Calculated properties

Compound & Space group & System & Functional & Remark & Result \\
\hline
Y₃C & - & (112̄0)-oriented film, thickness ≈ 7 Å, Sc substituted for the outermost Y & PBEsol & - & E_vac − EF 2.95 eV \\
Nb₈As₃P₅ & Cmm2 & neutral point defect V_{P} (site 2 of 3), relative to the pure elements, supercell of 32 atoms & HSE06 & doubtful: it includes the strain energy of another functional's geometry & energy of formation 4.80 eV \\
InYAl2N4 & P3m1 & neutral In interstitial, under +3% of biaxial strain in the (0001) plane (on the ordered crystal's own axes), 32-atom cell & HSE06 & doubtful & M_tot per cell 0.500 μ_B; largest local spin magnetic moment μ_spin 0.095 μ_B \\
Ru₂LaGeN & Cmcm & (100) surface plane, t_film = 3.9 Å & EV93 & - & E_vac − EF 3.31 eV \\
V₂Al₂O₇ & C2/c & (001) surface plane, t_film = 14.5 Å & MGGAC & - & ionization energy 5.22 eV \\
InScY₂N₄ & Pmm2 & (110) surface plane, t_film = 8.4 Å & HSEsol & - & electron affinity 2.70 eV \\
InAg₁₂Au₃ & P4/mmm & neutral point defect V_{Au} (site 1 of 2), 32-atom simulation cell & PBEsol & - & density of states within about 0.4 eV of the Fermi energy 0.285 states/eV per atom \\
PdIr₂Cr & R3̄m & - & HSE06 & - & computed band-gap energy 0.00 eV \\
Ga₂AlCo₃Mn₃Ta₃ & Imm2 & - & MACE-MPA-0 (machine-learned potential) & - & shear sound speed (polycrystalline) 2.899 km/s; ΘD (elastic) 407.9 K \\
MgRuIn2 & Cmcm & - & HSE12s & - & density of states within about 0.2 eV of the Fermi energy 0.229 states/eV per atom \\
NbAs₂ (niobium diarsenide) & C2/m & - & r2SCAN & - & formation energy from the elements -0.62 eV/atom \\
VNbC & C2/m & (010) surface plane, t_film = 6.0 Å & HISS & - & density of states within about 0.2 eV of the Fermi energy 0.460 states/eV per atom \\
P2WO8 & P-3m1 & - & rVV10 & - & formation energy from the elements -2.14 eV/atom \\
ZnSr₂Ba & P4mm & (110) surface plane, t_film = 11.4 Å & vdW-DF-cx & - & E_vac − EF 1.03 eV \\
PbSr₄S₅ & I4/mmm & point defect Sb_{S} (next to 6 Sr), 1 out of 25 & r²SCANh & doubtful: the run may have ended in a false, metastable or unconverged electronic or spin state & computed width of the largest electronic gap close to EF 1.427 eV; computed gap between the highest occupied and lowest unoccupied levels 0.000 eV \\
Co₂CuAs₂O₈ & P1̄ & (001) surface plane, t_film = 6.2 Å & HISS & - & electron affinity 4.96 eV \\
TaIr2 & Cmmm & (010) surface, 12.0 Å film & r2SCAN & - & E_surf 3.25 J m-2 \\
TaZr₂Si₂ & P4/mbm & - & PBEsol & - & bulk modulus K 168 GPa \\
Cu₂FeSc₈ & C2/m & (110) surface plane, t_film = 13.4 Å & PBEsol & - & computed band-gap energy 0.00 eV \\
AlPtLa₂ & R3m & (112̄0) surface plane, t_film = 9.1 Å & MACE-MPA-0 (machine-learned potential) & - & E_surf 0.87 J m-2 \\
TaPt2 & I4/mmm & - & PET-MAD-S 1.6 (machine-learned potential) & - & G_VRH 55.82 GPa; Hill-averaged Young's modulus 154.8 GPa; stiffness matrix element C11 261.5 GPa; stiffness matrix element C12 251.1 GPa; stiffness matrix element C13 157.2 GPa; stiffness matrix element C33 399.9 GPa \\
La2Au3Zn6 & P31m & neutral Au vacancy, 33-atom cell, from the pure elements & HSE06 & doubtful: it includes the strain energy of another functional's geometry & energy of formation 1.38 eV \\
CuF₃ (copper(III) fluoride) & - & neutral point defect V_{F} in a sheet, 32-atom simulation cell & r²SCAN+D3(BJ)-ATM & doubtful & ionization energy 9.12 eV \\
MoCo2 & P63/mmc & (10-10) surface, 4.0 Å film & PBEsol & - & density of states within about 0.2 eV of the Fermi energy 1.228 states/eV per atom; spin polarisation of the electronic states near the Fermi level -4.83 %; largest local spin magnetic moment μ_spin 1.056 μ_B \\
Sc₂MgN & P6₃/mmc & (112̄0) surface plane, t_film = 4.8 Å & HSEsol & doubtful: it includes the strain energy of another functional's geometry & E_surf 1.51 J m-2 \\
HgCaO₂ & P6₃/mmc & (112̄0) surface plane, t_film = 5.3 Å & PBEsol & - & E_surf 0.64 J m-2 \\
AlCoFe₂ & F4̄3m & - & PBEsol & - & formation energy from the elements -0.26 eV/atom \\
SnAg₂Au & P4/mmm & neutral point defect Au_{Ag}, 32-atom simulation cell & mBEEF & - & density of states within about 0.4 eV of the Fermi energy 0.296 states/eV per atom \\
NaRbS & P4/nmm & (100) surface plane, t_film = 7.0 Å & PBEsol & - & ionization energy 3.67 eV \\
GaY₂Te & Cmcm & (001) surface plane, t_film = 10.3 Å & PBEsol & - & computed band-gap energy 0.00 eV \\
Zn₂CuTa & P4mm & (110) surface plane, t_film = 7.9 Å & LDA & - & density of states within about 0.2 eV of the Fermi energy 0.576 states/eV per atom \\
In₃AgPt₂Y₃ & P31m & neutral point defect Inᵢ, 27-atom simulation cell & r²SCAN-L & - & density of states within about 0.4 eV of the Fermi energy 0.419 states/eV per atom \\